{"compound": "monoclinic ZrO2", "space_group": "P21/c", "system": "interstitial C atom (C_i), charge +3, spin 1/2, about C1 symmetry, nucleus: Zr with 7 O at 2.02 to 2.37 Å, 4.56 Å from the atom with the most spin", "method": "PBEsol on HSE06 geometries", "remark": "this charge is never the stable one", "CQ(⁹¹Zr) [MHz]": -37.9, "Voronoi atomic spin population ρ [electrons]": 0.008}